First-principles data

r2SCAN+rVV10 run on clean Cu(111) surface, reaction Hf(OiPr)4 → C12H27HfO4* + H* (by C-H scission; Hf(OiPr)4 = tetraisopropoxohafnium), in-plane cell area 1.48 nm² finished: zero-point correction to the activation energy measured from the separated reactants = -0.23 eV
r2SCAN+rVV10 run on H-terminated Si(110) (one H per top-layer Si atom), reaction Si-H* + MoO2Cl2 → Si-(MoO2Cl2·H)*, in-plane cell area 1.25 nm² finished: zero-point correction to the activation energy measured from the separated reactants = 0.01 eV
r2SCAN+rVV10 run on amorphous HfO2 with 6.7 OH per nm², reaction C6H6N* + H2O → aniline + OH* at a full inhibitor layer of aniline (bound by aniline + OH* → C6H6N* + H2O; 4.2 per nm²), 1.19 nm² cell (remark: one patch of a glass that a learned potential made) finished: zero-point correction to the activation energy measured from the separated reactants = 0.12 eV
r2SCAN+rVV10 run on clean Mo(110) surface, reaction C8H20NSi* + H2 → SiMe2(nBu)(NMe2) + H* at a full inhibitor layer of butyl(dimethylamino)dimethylsilane (bound by SiMe2(nBu)(NMe2) → SiC8H20N* + ½ H2; 2.0 per nm²), in-plane cell area 1.54 nm² finished: zero-point correction to the activation energy measured from the separated reactants = 0.03 eV
r2SCAN+rVV10 run on amorphous Ta2O5 film surface with an areal OH density of 4.7/nm², reaction O-H* + SiMe3(NMe2) → O-SiMe3* + HNMe2 (SiMe3(NMe2) = (dimethylamino)trimethylsilane), in-plane cell area 1.27 nm² (remark: one patch of a glass that a learned potential made; the slab has a lower form) finished: zero-point correction to the activation energy measured from the separated reactants = 0.18 eV
r2SCAN+rVV10 run on amorphous Al2O3 film surface with an areal OH density of 7.2/nm², reaction O-H* + GaCl3 → O-GaCl2* + HCl, in-plane cell area 1.11 nm² (remark: one patch of a glass that a learned potential made; other bonds change too; the saddle covers only part of the step; the slab has a lower form) finished: zero-point correction to the activation energy measured from the separated reactants = 0.04 eV
r2SCAN+rVV10 run on amorphous Si2N2O (1.7 NH2/nm², 3.4 OH/nm², 3.4 NH/nm²), reaction O-H* + RuCp2 → O-Ru(C5H5)* + CpH (RuCp2 = bis(cyclopentadienyl)ruthenium), in-plane cell area 1.18 nm² (remark: one patch of a glass that a learned potential made; the slab has a lower form) finished: zero-point correction to the activation energy measured from the separated reactants = -0.07 eV
r2SCAN+rVV10 run on clean C54-TiSi2(001) surface, reaction C5H13O2Si* + H2O → C5H14O2Si + OH* at a full inhibitor layer of trimethoxy(propyl)silane (bound by Si(nPr)(OMe)3 → SiC5H13O2* + CH3O*; 1.3 per nm²), in-plane cell area 1.57 nm² (remark: the slab has a lower form) finished: zero-point correction to the activation energy measured from the separated reactants = -0.05 eV